Relaxed structures from a DFT study of randomly placed Hf atoms on Al sites in NiAl (Pm-3m); 2.8 per 100 lattice sites, or 6% of the Al sites

They can include metastable forms, forms that only their symmetry keeps from distorting, and reference structures, such as a clean host or a free molecule. Many lattices were held, and may come from another functional. Learned potentials proposed many of the starting structures, and made any amorphous part.

A periodic cell (100 Al, 6 Hf and 106 Ni atoms), relaxed in PBEsol with the lattice free:
212
Lattice="0.0018 -11.5415 5.7537 2.882 -5.7606 -11.4864 14.4164 2.8812 2.8729" pbc="T T T"
Al 4.303 -7.198 -10.1
Ni 2.824 -8.684 -8.663
Ni 5.772 -8.699 -8.679
Ni 8.63 -5.769 -8.678
Ni 11.605 -5.81 -8.65
Ni 2.846 -5.717 -8.67
Ni 5.779 -5.695 -8.674
Al 4.284 -12.987 -7.204
Al 4.289 -10.152 -7.214
Al 7.219 -10.114 -7.239
Hf 4.324 -7.203 -7.214
Al 7.241 -7.213 -7.227
Al 10.108 -7.237 -7.208
Al 12.987 -7.224 -7.191
Al 4.299 -4.257 -7.188
Al 7.183 -4.296 -7.188
Hf 10.126 -4.305 -7.195
Al 13.029 -4.324 -7.186
Al 15.843 -4.308 -7.179
Ni 5.717 -11.587 -5.788
Ni 8.704 -11.575 -5.792
Ni 11.563 -11.525 -5.757
Ni 5.741 -8.739 -5.781
Ni 8.701 -8.683 -5.781
Ni 11.57 -8.661 -5.762
Ni 14.412 -8.657 -5.759
Ni 14.423 -5.793 -5.753
Ni 2.864 -14.401 -5.735
Ni 5.728 -14.4 -5.748
Ni 2.844 -11.551 -5.749
Ni 2.832 -8.694 -5.746
Ni 8.654 -5.754 -5.746
Ni 11.588 -5.808 -5.733
Ni 2.872 -5.746 -5.738
Ni 5.753 -5.667 -5.745
Ni 11.601 -2.852 -5.701
Ni 14.411 -2.87 -5.747
Ni 2.871 -2.833 -5.744
Ni 5.759 -2.842 -5.728
Ni 8.64 -2.83 -5.713
Al 4.309 -15.829 -4.304
Al 7.224 -15.817 -4.325
Al 4.299 -12.962 -4.304
Al 7.178 -13.006 -4.311
Al 10.118 -12.964 -4.307
Al 13.014 -12.927 -4.307
Hf 7.222 -10.174 -4.286
Al 4.27 -10.11 -4.299
Al 10.151 -10.095 -4.305
Al 12.984 -10.087 -4.308
Al 15.842 -10.096 -4.313
Al 4.267 -7.219 -4.266
Hf 7.177 -7.18 -4.287
Al 10.134 -7.221 -4.309
Al 12.99 -7.238 -4.298
Al 15.842 -7.228 -4.311
Al 12.98 -4.355 -4.317
Hf 1.41 -4.307 -4.266
Al 4.338 -4.307 -4.279
Al 7.215 -4.265 -4.274
Al 10.109 -4.336 -4.269
Al 15.817 -4.324 -4.31
Al 10.133 -1.459 -4.304
Al 13.007 -1.424 -4.288
Al 15.849 -1.424 -4.333
Ni 2.861 -14.382 -2.876
Ni 5.749 -14.388 -2.867
Ni 8.636 -14.358 -2.876
Ni 11.607 -14.359 -2.895
Ni 14.42 -14.391 -2.864
Ni 17.277 -14.383 -2.858
Ni 11.561 -11.526 -2.854
Ni 14.418 -11.512 -2.858
Ni 14.42 -8.661 -2.866
Ni 11.562 -5.789 -2.859
Ni 14.409 -5.793 -2.87
Ni 8.682 -2.878 -2.851
Ni 11.559 -2.892 -2.869
Ni 14.375 -2.914 -2.885
Ni 5.719 -11.583 -2.808
Ni 8.704 -11.585 -2.809
Ni 2.861 -11.545 -2.841
Ni 2.857 -8.688 -2.822
Ni 5.704 -8.69 -2.79
Ni 8.706 -8.659 -2.809
Ni 11.564 -8.659 -2.842
Ni 2.876 -5.786 -2.783
Ni 8.689 -5.752 -2.816
Ni 5.715 -5.737 -2.796
Ni 5.745 -2.87 -2.824
Ni 2.893 -2.837 -2.795
Al 4.296 -12.98 -1.409
Al 7.205 -12.967 -1.405
Al 10.146 -12.953 -1.4
Al 12.997 -12.961 -1.417
Al 15.835 -12.946 -1.431
Al 1.425 -10.106 -1.413
Al 4.3 -10.122 -1.39
Al 7.216 -10.107 -1.364
Al 10.118 -10.109 -1.409
Al 12.982 -10.09 -1.427
Al 15.845 -10.081 -1.424
Al 1.428 -7.23 -1.415
Al 4.31 -7.226 -1.395
Al 7.205 -7.224 -1.377
Al 10.12 -7.202 -1.421
Al 12.993 -7.217 -1.429
Al 15.843 -7.225 -1.414
Al 15.855 -4.37 -1.42
Al 1.414 -4.32 -1.37
Al 4.299 -4.312 -1.397
Al 7.218 -4.323 -1.429
Al 10.125 -4.322 -1.424
Al 12.988 -4.343 -1.433
Al 7.227 -1.477 -1.424
Al 10.126 -1.451 -1.431
Al 1.419 -1.419 -1.414
Al 4.315 -1.418 -1.401
Al 12.936 -1.436 -1.42
Ni 5.741 -11.564 0.033
Ni 8.684 -11.56 0.035
Ni 2.861 -11.529 0.028
Ni 11.568 -11.527 0.029
Ni 14.409 -11.506 0.011
Ni 2.867 -8.668 0.027
Ni 5.741 -8.665 0.035
Ni 8.694 -8.652 0.017
Ni 14.407 -8.653 0.014
Ni 11.55 -8.649 -0.002
Ni 2.866 -5.787 0.023
Ni 5.76 -5.761 0.008
Ni 8.668 -5.766 0.002
Ni 11.561 -5.778 -0.002
Ni 14.409 -5.789 0.024
Ni 2.874 -2.877 0.009
Ni 5.766 -2.891 0.01
Ni 8.672 -2.904 0.006
Ni 11.554 -2.914 0.008
Ni 2.867 0.028 0.01
Ni 5.738 -0.038 0.024
Ni 8.715 -0.042 0.022
Ni 11.543 0.007 0.023
Ni 14.378 -2.938 0.054
Ni 14.355 0.054 0.06
Al 7.217 -10.104 1.409
Al 10.114 -10.096 1.443
Al 12.971 -10.068 1.444
Al 1.415 -7.225 1.437
Al 4.311 -7.208 1.426
Al 7.225 -7.225 1.422
Al 10.122 -7.2 1.422
Al 12.976 -7.215 1.446
Al 1.415 -4.34 1.428
Al 4.326 -4.35 1.42
Al 7.226 -4.338 1.418
Al 10.113 -4.344 1.425
Al 4.294 -1.46 1.439
Al 10.138 -1.481 1.423
Al 12.977 -1.458 1.441
Al 7.227 -1.444 1.425
Al 10.104 1.45 1.436
Al 4.29 -12.99 1.46
Al 7.204 -12.97 1.482
Al 1.417 -12.931 1.474
Al 1.425 -10.101 1.46
Al 4.31 -10.104 1.461
Al 15.842 -10.085 1.459
Al 12.965 -4.362 1.458
Al 12.953 1.473 1.464
Ni 5.739 -8.623 2.839
Ni 8.71 -8.633 2.837
Ni 2.869 -5.797 2.838
Ni 5.791 -5.781 2.826
Ni 8.673 -5.767 2.837
Ni 5.79 -2.906 2.817
Ni 8.677 -2.902 2.838
Ni 5.719 -11.579 2.869
Ni 8.719 -11.578 2.855
Ni 2.873 -11.526 2.902
Ni 11.557 -11.529 2.869
Ni 14.381 -11.493 2.866
Ni 2.861 -8.643 2.861
Ni 11.548 -8.644 2.87
Ni 14.401 -8.639 2.887
Ni 11.532 -5.781 2.871
Ni 14.412 -5.787 2.884
Ni 11.536 -2.906 2.865
Ni 14.396 -2.916 2.884
Ni 11.546 -0.014 2.863
Ni 14.375 0.003 2.881
Al 1.428 -10.085 4.315
Al 4.29 -10.077 4.319
Hf 7.223 -10.107 4.303
Al 10.146 -10.097 4.317
Al 12.97 -10.081 4.329
Al 4.316 -7.209 4.285
Al 7.253 -7.189 4.269
Al 10.111 -7.209 4.3
Al 12.968 -7.215 4.319
Al 12.961 -4.351 4.303
Al 7.236 -4.341 4.275
Al 10.099 -4.341 4.294
Al 12.954 -1.47 4.285
Ni 5.758 -8.587 5.738
Ni 11.538 -5.768 5.738
Ni 14.396 -5.779 5.747
Ni 14.37 -2.912 5.718
Ni 8.708 -8.606 5.766
Ni 11.539 -8.646 5.771
Ni 14.393 -8.635 5.78
Al 7.231 -10.084 7.175
Al 12.969 -7.193 7.192

A periodic cell (100 Al, 6 Hf and 106 Ni atoms), relaxed in PBEsol with the lattice free:
212
Lattice="-2.8859 5.7435 -11.4929 2.8899 -11.4797 -5.7438 -14.4982 -2.8868 0.0095" pbc="T T T"
Al -13.003 -7.184 -15.807
Al -10.155 -7.189 -15.805
Al -7.249 -7.183 -15.847
Al -4.343 -7.202 -15.803
Al -7.251 -4.3 -15.808
Al -4.364 -4.283 -15.827
Hf -1.431 -4.3 -15.807
Ni -8.727 -8.654 -14.42
Ni -11.603 -8.642 -14.378
Ni -2.925 -5.761 -14.369
Ni 0.062 -5.774 -14.352
Ni -11.583 -5.727 -14.382
Ni -8.727 -5.729 -14.41
Ni -5.775 -5.716 -14.413
Ni -14.468 -2.87 -14.358
Ni -11.578 -2.872 -14.376
Ni -8.71 -2.849 -14.394
Ni -5.797 -2.839 -14.39
Ni -2.913 -2.817 -14.352
Ni -14.441 -5.703 -14.346
Al -13.009 -7.17 -12.954
Al -4.329 -7.215 -12.96
Al -1.44 -7.191 -12.977
Al -10.139 -4.313 -12.951
Al -4.349 -4.272 -12.974
Al -7.268 -4.248 -12.971
Al -1.426 -1.423 -12.951
Al -13.021 -10.08 -12.909
Al -10.153 -10.028 -12.919
Al -10.171 -7.187 -12.934
Hf -7.243 -7.194 -12.926
Al -13.012 -4.295 -12.929
Al -1.415 -4.287 -12.917
Al -15.928 -1.467 -12.933
Al -13.033 -1.452 -12.929
Al -10.14 -1.443 -12.942
Al -7.252 -1.43 -12.946
Al -4.358 -1.41 -12.941
Al -7.237 1.409 -12.927
Al -4.335 1.424 -12.929
Ni -5.845 -8.756 -11.463
Ni -2.882 -8.693 -11.515
Ni 0.05 -8.651 -11.516
Ni -11.603 -8.599 -11.478
Ni -14.455 -5.737 -11.509
Ni -11.598 -5.743 -11.494
Ni -8.727 -5.702 -11.479
Ni -2.908 -5.687 -11.549
Ni 0.07 -5.701 -11.535
Ni -5.8 -5.611 -11.52
Ni -14.49 -2.9 -11.508
Ni -11.577 -2.891 -11.512
Ni -8.719 -2.873 -11.511
Ni -5.789 -2.849 -11.525
Ni -2.889 -2.831 -11.536
Ni -14.494 -0.032 -11.506
Ni -11.587 -0.018 -11.515
Ni -8.709 -0.012 -11.514
Ni -5.781 -0.015 -11.514
Ni -2.876 -0.01 -11.514
Ni -14.484 2.842 -11.501
Ni -8.679 2.846 -11.501
Ni -5.79 2.838 -11.503
Ni -2.869 2.832 -11.508
Ni -11.613 2.855 -11.51
Ni -8.733 -8.661 -11.438
Hf -4.425 -7.18 -10.058
Hf -1.398 -7.165 -10.058
Al -13.043 -4.32 -10.06
Al -10.161 -4.323 -10.074
Al -7.259 -4.288 -10.063
Al -1.437 -4.255 -10.073
Al -4.313 -4.248 -10.071
Al -15.926 -1.474 -10.065
Al -13.046 -1.468 -10.1
Al -1.445 -1.456 -10.085
Al -10.154 -1.449 -10.071
Al -7.245 -1.444 -10.106
Al -4.333 -1.437 -10.072
Al -15.945 1.411 -10.075
Al -13.06 1.407 -10.087
Al -10.154 1.435 -10.106
Al -7.222 1.398 -10.092
Al -4.311 1.422 -10.085
Al -4.327 4.25 -10.062
Al -4.34 -10.115 -10.008
Al -13.013 -10.031 -10.01
Al -10.182 -10.049 -10.004
Al -7.287 -10.047 -9.977
Al -13.038 -7.167 -10.047
Al -10.146 -7.175 -10.049
Al -7.308 -7.167 -10.005
Ni -14.515 -2.936 -8.652
Ni -11.576 -2.922 -8.658
Ni -8.733 -2.902 -8.656
Ni -14.52 0.008 -8.657
Ni -11.595 0.007 -8.693
Ni -8.719 0.01 -8.686
Ni -5.748 0.011 -8.66
Ni -8.681 2.804 -8.686
Ni -5.774 2.817 -8.655
Ni -11.604 -11.482 -8.572
Ni -8.723 -11.492 -8.562
Ni -5.84 -11.489 -8.562
Ni -11.592 -8.573 -8.585
Ni -8.73 -8.605 -8.567
Ni -2.909 -8.649 -8.553
Ni 0.037 -8.626 -8.556
Ni -14.487 -5.751 -8.609
Ni -11.589 -5.742 -8.613
Ni -8.729 -5.71 -8.597
Ni -5.837 -5.676 -8.579
Ni -2.916 -5.675 -8.57
Ni 0.048 -5.671 -8.575
Ni -5.771 -2.884 -8.646
Ni -2.884 -2.849 -8.611
Ni -2.878 -0.021 -8.645
Ni -2.858 2.834 -8.63
Ni -5.85 -8.654 -8.549
Al -10.163 -12.939 -7.159
Al -1.441 -10.053 -7.151
Al 1.468 -10.069 -7.193
Al -13.043 -10.023 -7.159
Al -10.151 -10.027 -7.168
Al -10.145 -7.151 -7.159
Al -7.261 -7.153 -7.163
Al -13.047 -4.354 -7.159
Al -10.159 -4.295 -7.155
Al -4.363 -4.274 -7.157
Al -1.439 -4.273 -7.171
Hf -13.05 -1.453 -7.169
Al -10.16 -1.45 -7.17
Hf -7.246 -1.437 -7.168
Al -4.303 -1.437 -7.172
Al -1.439 -1.442 -7.176
Al -10.181 1.351 -7.198
Al -7.256 1.433 -7.199
Al -4.308 1.403 -7.197
Al -1.454 1.39 -7.192
Al -4.367 -10.067 -7.146
Al -7.282 -10.049 -7.138
Al -4.371 -7.155 -7.136
Al -13.029 -7.15 -7.141
Al -1.472 -7.136 -7.149
Al -7.28 -4.316 -7.141
Ni -2.905 -11.496 -5.752
Ni -0.033 -11.536 -5.77
Ni -11.567 -11.442 -5.768
Ni -0.019 -8.558 -5.772
Ni -8.707 -11.484 -5.743
Ni -5.824 -11.486 -5.744
Ni -11.583 -8.591 -5.735
Ni -8.705 -8.595 -5.734
Ni -5.816 -8.606 -5.734
Ni -2.92 -8.602 -5.736
Ni -11.585 -5.747 -5.706
Ni -8.716 -5.734 -5.716
Ni -5.805 -5.716 -5.716
Ni -2.91 -5.701 -5.723
Ni -0.004 -5.702 -5.742
Ni -14.527 -2.934 -5.678
Ni -11.586 -2.925 -5.673
Ni -8.737 -2.892 -5.663
Ni -5.77 -2.897 -5.679
Ni -2.892 -2.877 -5.723
Ni -0.014 -2.871 -5.717
Ni -14.521 0.003 -5.683
Ni -11.606 0.016 -5.654
Ni -8.747 -0.002 -5.667
Ni -5.737 0.005 -5.705
Ni -2.872 -0.026 -5.713
Al -10.144 -10.038 -4.31
Al -7.265 -10.038 -4.321
Al -13.045 -7.185 -4.293
Al -10.147 -7.181 -4.289
Al -7.256 -7.162 -4.311
Al -4.359 -7.166 -4.309
Al -1.459 -7.154 -4.32
Al 1.455 -7.118 -4.315
Al -13.048 -4.339 -4.278
Al -10.151 -4.339 -4.253
Al -7.261 -4.303 -4.277
Al -4.343 -4.312 -4.276
Al -1.448 -4.307 -4.293
Al -10.169 -1.451 -4.265
Al -1.461 -1.462 -4.273
Al -4.343 -1.449 -4.28
Al -4.31 1.397 -4.266
Al -1.439 1.424 -4.276
Al -13.062 -1.462 -4.236
Al -7.247 -1.444 -4.237
Ni -11.6 -5.77 -2.857
Ni -8.699 -5.759 -2.856
Ni -5.814 -5.734 -2.869
Ni -2.905 -5.735 -2.877
Ni -0.009 -5.73 -2.875
Ni 0.001 -2.884 -2.861
Ni -14.499 -2.927 -2.84
Ni -11.601 -2.898 -2.833
Ni -8.716 -2.878 -2.831
Ni -5.792 -2.892 -2.843
Ni -2.894 -2.888 -2.849
Ni -5.775 -0.025 -2.818
Ni -2.892 -0.036 -2.834
Al -13.037 -4.354 -1.438
Al -10.156 -4.34 -1.43
Al -7.259 -4.311 -1.438
Al -10.162 -1.453 -1.413
Al -7.255 -1.453 -1.42
Al -4.36 -1.474 -1.429
Al -1.443 -1.471 -1.418
Ni -14.46 -2.94 -0.026

A periodic cell (100 Al, 6 Hf and 106 Ni atoms), relaxed in PBEsol with the lattice free:
212
Lattice="-0.0006 -5.7506 11.5328 -8.6394 8.6306 5.7692 -11.5158 -8.628 -2.8835" pbc="T T T"
Al -12.968 -7.184 -1.416
Al -10.098 -7.199 -1.414
Ni -11.525 -8.62 0.014
Ni -11.551 -5.761 0.037
Ni -8.662 -5.775 0.041
Ni -14.41 -5.739 0.016
Ni -8.666 -2.847 0.045
Ni -5.694 -2.846 0.047
Ni -0.028 -0.01 0.033
Al -10.078 -7.191 1.435
Al -15.871 -4.292 1.441
Al -12.985 -4.31 1.445
Al -10.077 -4.306 1.439
Al -4.288 -4.321 1.435
Al -12.968 -1.434 1.45
Al -7.187 -1.435 1.441
Al -12.983 -7.185 1.452
Al -7.174 -4.319 1.461
Al -10.084 -1.425 1.464
Al -4.29 -1.421 1.466
Al -1.437 -1.438 1.47
Al -4.326 1.453 1.469
Ni -11.496 -8.597 2.837
Ni -8.626 -8.636 2.842
Ni -11.507 -5.732 2.847
Ni -8.631 -5.755 2.853
Ni -5.729 -5.772 2.855
Ni -14.451 -5.725 2.858
Ni -17.313 -2.871 2.897
Ni -14.41 -2.876 2.891
Ni -11.535 -2.887 2.86
Ni -8.615 -2.876 2.858
Ni -5.735 -2.867 2.869
Ni -2.879 -2.89 2.871
Ni -17.331 -0.034 2.934
Ni -14.355 -0.043 2.926
Ni -11.509 -0.011 2.887
Ni -8.623 0.003 2.875
Ni -5.761 0.001 2.88
Ni -2.891 0.017 2.886
Ni -8.646 2.889 2.881
Ni -5.782 2.899 2.881
Hf -12.986 -10.06 4.32
Al -10.06 -10.079 4.265
Al -10.069 -7.175 4.29
Al -7.186 -7.2 4.27
Al -12.984 -7.147 4.27
Al -15.875 -4.291 4.3
Al -12.985 -4.327 4.294
Al -10.065 -4.292 4.271
Al -7.168 -4.331 4.272
Al -4.31 -4.324 4.274
Al -12.941 -1.462 4.335
Al -15.851 -1.435 4.328
Al -10.061 -1.444 4.279
Al -7.187 -1.445 4.308
Al -4.321 -1.439 4.315
Al -1.455 -1.438 4.288
Al -12.939 1.445 4.32
Al -10.061 1.437 4.32
Al -7.194 1.463 4.3
Al -4.352 1.468 4.301
Al -10.064 4.321 4.339
Al -7.215 4.332 4.324
Al -18.746 -1.45 4.354
Al -15.835 1.406 4.37
Al -12.867 4.324 4.362
Ni -11.435 -8.614 5.727
Ni -8.665 -8.641 5.709
Ni -14.463 -5.702 5.724
Ni -11.501 -5.711 5.692
Ni -8.627 -5.719 5.688
Ni -5.723 -5.723 5.713
Ni -14.422 -2.881 5.74
Ni -11.525 -2.916 5.705
Ni -8.593 -2.916 5.703
Ni -5.753 -2.906 5.717
Ni -2.917 -2.921 5.719
Ni -11.527 0.014 5.727
Ni -8.587 0.021 5.72
Ni -5.769 0.019 5.721
Ni -2.949 0.035 5.719
Ni -11.507 -11.536 5.775
Ni -14.53 -8.626 5.762
Ni -17.283 -2.875 5.776
Ni -17.296 -0.024 5.788
Ni -14.381 -0.021 5.768
Ni -14.337 2.845 5.808
Ni -11.485 2.861 5.781
Ni -8.627 2.884 5.759
Ni -5.788 2.892 5.761
Ni -11.479 5.776 5.797
Ni -8.646 5.765 5.775
Al -12.976 -10.096 7.247
Al -10.104 -10.061 7.205
Al -15.9 -7.168 7.228
Hf -12.978 -7.184 7.19
Hf -7.179 -7.187 7.212
Al -4.252 -7.167 7.19
Al -10.077 -7.148 7.202
Al -10.066 -4.358 7.2
Al -1.451 -4.354 7.204
Al -15.845 -4.311 7.209
Al -12.962 -4.277 7.194
Al -7.185 -4.28 7.21
Al -4.314 -4.319 7.198
Al -12.975 -1.459 7.198
Hf -10.06 -1.452 7.203
Al -7.15 -1.453 7.199
Al -4.391 -1.459 7.185
Al -18.729 -1.447 7.203
Al -15.826 -1.445 7.201
Al -15.821 1.428 7.194
Al -12.927 1.41 7.212
Al -7.197 1.436 7.202
Al -4.356 1.446 7.192
Al -10.048 1.462 7.205
Al -10.063 4.311 7.211
Al -7.215 4.32 7.206
Ni -17.275 -2.879 8.624
Ni -14.389 -0.011 8.633
Ni -11.503 2.869 8.644
Ni -5.775 2.897 8.636
Ni -11.541 -11.514 8.686
Ni -8.76 -11.504 8.674
Ni -14.446 -8.648 8.694
Ni -11.512 -8.64 8.697
Ni -8.742 -8.623 8.679
Ni -5.623 -8.611 8.664
Ni -17.3 -5.739 8.662
Ni -14.434 -5.717 8.68
Ni -11.511 -5.715 8.708
Ni -8.646 -5.715 8.712
Ni -5.696 -5.714 8.687
Ni -2.873 -5.744 8.681
Ni -14.402 -2.873 8.656
Ni -11.53 -2.919 8.692
Ni -8.6 -2.913 8.706
Ni -5.747 -2.9 8.694
Ni -2.928 -2.919 8.683
Ni -11.519 0.03 8.674
Ni -8.583 0.023 8.679
Ni -5.779 0.003 8.664
Ni -8.62 2.881 8.654
Ni -8.639 5.739 8.657
Al -12.973 -10.06 10.114
Hf -7.178 -10.063 10.086
Al -15.854 -7.182 10.104
Al -12.959 -7.203 10.124
Al -10.086 -7.178 10.119
Al -7.179 -7.154 10.14
Al -4.29 -7.177 10.12
Al -18.735 -4.318 10.086
Al -15.861 -4.292 10.082
Al -12.969 -4.326 10.114
Al -10.067 -4.293 10.135
Al -7.172 -4.331 10.134
Al -4.31 -4.313 10.15
Al -1.447 -4.309 10.11
Al -15.837 -1.441 10.084
Al -12.921 -1.437 10.057
Al -10.054 -1.434 10.128
Al -7.193 -1.439 10.103
Al -4.336 -1.44 10.113
Al -12.952 1.447 10.084
Al -10.057 1.438 10.085
Al -7.184 1.451 10.106
Al -10.075 4.31 10.076
Al -7.192 4.304 10.081
Al -10.139 -10.075 10.154
Ni -14.413 -8.627 11.548
Ni -17.322 -5.775 11.511
Ni -14.385 -5.776 11.521
Ni -11.503 -5.751 11.549
Ni -17.333 -2.863 11.505
Ni -11.506 -2.868 11.535
Ni -14.341 -2.847 11.506
Ni -14.344 -0.017 11.477
Ni -11.497 0.011 11.517
Ni -8.629 0.012 11.544
Ni -11.504 2.88 11.494
Ni -8.638 2.873 11.52
Ni -8.63 5.716 11.494
Ni -11.537 -8.617 11.578
Ni -8.644 -5.738 11.569
Ni -5.73 -5.739 11.582
Ni -2.866 -5.743 11.567
Ni -8.62 -2.876 11.556
Ni -5.766 -2.866 11.56
Ni -2.894 -2.882 11.576
Ni -5.776 -0.006 11.564
Al -15.834 -1.429 12.946
Al -15.857 -7.219 12.988
Al -18.773 -4.342 12.992
Hf -15.839 -4.307 13.002
Al -12.902 -4.324 12.973
Al -10.071 -4.307 12.988
Al -7.196 -4.308 12.988
Al -12.915 -1.418 12.967
Al -10.067 -1.423 12.973
Al -7.216 -1.428 12.987
Al -4.34 -1.439 13.006
Al -7.226 1.439 12.971
Al -10.079 1.45 12.967
Ni -14.262 -2.861 14.418
Ni -11.471 -2.864 14.415
Ni -11.477 0.022 14.424
Ni -8.654 0.018 14.422
Ni -5.789 0.011 14.409
Ni -8.662 2.867 14.423
Al -7.218 1.443 15.868
Al -10.076 1.452 15.874
